Simulation summary

Within B3LYP-D4/C-PCM with no outer waters, aqueous [Cu(C4H3O6)(H2O)3]⁻ (square pyramidal, doublet, ligand bound by 1 alcohol O and 1 carboxyl O, protonated at alcohol O; ligand, in any protonation state: L-tartrate) is found to have a bond length from Cu to the ligand's alcohol O of 1.898 Å, a distance from the Cu center to the coordinated carboxyl oxygen of 2.011 Å, a shortest Cu–O(water) distance of 2.040 Å and a longest Cu–O(aqua) distance of 2.284 Å.